compound & system & theory & remark & part of the energy relative to the polar capacitor that comes from the two interfaces and the field [J/m²] \\
\hline
short-circuited capacitor of tetragonal P42/nmc ZrO$_{2}$(100) with Ti-terminated TiN(111) electrodes & 8 cation planes thick, clamped to the polar phase's lattice, pseudocubic indices, fourfold axis in the plane along the polar phase's long axis, rock-salt TiN strained to fit the film, abrupt single-domain model & LDA on r²SCAN+rVV10 geometries & not checked against measurements; a band edge is near the Fermi level in r2SCAN+rVV10, so carriers may spill into the film & -0.29 \\